Computed values

MnCuZn2 (space group P4/mmm) by SevenNet-l3i5 (machine-learned potential) => volume 13.2 Å^3/atom
CsTlAgTiF6 (space group F-43m) by DFT (LDA) => magnetic moment 0.08 μ_B/atom
SnTaBa2O6 (space group P4/mmm) by DFT-PBEsol => formation enthalpy -2.68 eV per atom
InSb (space group P3m1), neutral missing indium atom (v_In), supercell of 36 atoms, under antimony-rich conditions by DFT-PBE => formation energy 2.13 eV
Ti2SiGe3(100) surface (space group C2), film thickness 8.7 Å by DFT-PBE => mean density of states in a window of roughly ±0.2 eV centred on EF 0.557 states/eV per atom
BiGaInI(10-10) surface (space group P63mc), film thickness 13.2 Å by MACE-MPA-0 (machine-learned potential) => surface energy γ 0.06 J m⁻²
InScN2 (space group R-3m), neutral missing indium atom (v_In), supercell size: 28 atoms by DFT (LDA) (remark: doubtful) => total spin magnetic moment of the cell 0.291 Bohr magnetons, max. atomic spin moment ms 0.051 Bohr magnetons
WSi2, (001) film, approximately 12 Å thick by DFT-r2SCAN => mean density of states in a window of roughly ±0.2 eV centred on EF 0.374 states/eV per atom
Zn3Mg2S3Se2 (space group R3m) by DFT-PBEsol => softest optical mode frequency at q = 0 (negative if unstable) 34.25 1/cm
zinc-blende GaSb (space group F-43m), (110) surface, 8.8 Å film by DFT-HSE06 => IP 4.92 eV; vs expt.: ionisation energy 4.76 eV (single crystal, (110) face, photoelectric threshold)
Mn8ZrHf3 (space group P3m1) by SevenNet-0 (machine-learned potential) => G_Hill 26.20 GPa, isotropic Young's modulus in the Voigt–Reuss–Hill (VRH) scheme 74.83 GPa, highest Γ-point phonon frequency of the simulation cell 231.4 1/cm, ΔE_mix vs. P63/mmc ZrMn2 and P63/mmc HfMn2 -0.648 meV per atom, Poisson's ratio from the Hill-averaged bulk and shear moduli 0.428, longitudinal sound velocity vl (polycrystalline) 4.476 km s⁻¹
NaFeO2 (space group C2/m), neutral Na vacancy, 32-atom cell by DFT-PBEsol => total spin magnetic moment of the cell 3 Bohr magnetons, max. atomic spin moment ms 3.510 Bohr magnetons
CuPd5P2As2 (space group Fmm2) by PET-OMAD-S (machine-learned potential) => bulk modulus B 123 GPa
1T-SnSe2 (space group P-3m1), sheet, 3-layer by PBE+D3 => IP 5.91 eV
Sc4YN5 (space group R-3m), silicon substituting for nitrogen (Si_N) (site 1 of 3), 1 in every 15 substituted by RPBE (remark: doubtful: the moment doesn't fit the electron count, so bands are partly filled on this k-mesh) => total spin magnetic moment of the cell 0.863 Bohr magnetons, max. atomic spin moment ms 0.357 Bohr magnetons
TaHfC2(11-20) surface (space group R-3m), film thickness 6.3 Å by DFT (LDA) => work function 4.06 eV
tetragonal ZrOS (space group P4/nmm), (100) surface, 9.0 Å film by r2SCAN+D3(BJ) => surface energy γ 1.26 J m⁻²
CdAuLi2 (space group Fm-3m), indium substituting for cadmium (In_Cd), 1 in every 8 substituted by DFT-PBEsol => mean density of states in a window of roughly ±0.4 eV centred on EF 0.287 states/eV per atom
Sn2Mo2S5Se3 (space group Cm) by PET-OMat-S (machine-learned potential) (remark: doubtful: it includes the strain energy of another functional's geometry) => formation enthalpy -0.35 eV per atom
AlBN2(11-20) surface (space group P3m1), film thickness 5.7 Å by DFT-r2SCAN => E_vac − E_CBM 2.41 eV
NiCoSi4 (space group P4/mmm), neutral cobalt-on-nickel antisite defect (Co_Ni), supercell size: 24 atoms by DFT-PBEsol => mean density of states in a window of roughly ±0.4 eV centred on EF 0.221 states/eV per atom
Ge2NBr (space group Pmn21), sheet, 2 layers by HSE06@PBE => calculated min. direct gap 1.616 eV
Ti3WC4 (space group R-3m), neutral missing carbon atom (v_C) (next to 3 Ti and 3 W), 32-atom simulation cell, with respect to the elemental phases by PET-OMat-S (machine-learned potential) => formation energy 0.04 eV
Sb4Se3Te3 (space group Cm), sheet, 1 layer by r2SCAN+D3(BJ) (remark: doubtful) => IP 5.04 eV